DFT results

formula & space group & method & B0 [GPa] \\
\hline
Nb5V & No. 12 & GGA-PBEsol & 182 \\
TaAlCoCu3 & No. 160 & EAM (force field) & 131 \\
CsPbIBr2 & Cmc21 & GGA-PBEsol & 16 \\
Zr4CN & No. 109 & PET-OMat-S (machine-learned potential) & 161 \\
Zn3STe2 & No. 44 & Stillinger-Weber (force field) & 84 \\
Hg3Se2Te & No. 9 & Stillinger-Weber (force field) & 48 \\
Cd2In2O5 & No. 160 & MACE-MPA-0 (machine-learned potential) & 117 \\
LaCo2Ga5 & No. 71 & PET-OMat-S (machine-learned potential) & 85 \\
Sc6Te2Se & No. 12 & PET-MAD-S 1.6 (machine-learned potential) & 69 \\
WPtNi2 & No. 119 & GGA-PBEsol & 292 \\
K2Cd2SSe2 & No. 12 & GGA-PBEsol & 21 \\
Cs4Au4I3Br9 & No. 38 & PET-MAD-S 1.6 (machine-learned potential) & 15 \\
LaAu3 & No. 194 & r²SCAN & 86 \\
Co5Cu3Al2 & No. 6 & EAM (force field) & 103 \\
Fe3CoN4 & No. 215 & PET-OMat-S (machine-learned potential) & 258 \\
TaNbW2 & No. 216 & GGA-PBEsol & 258 \\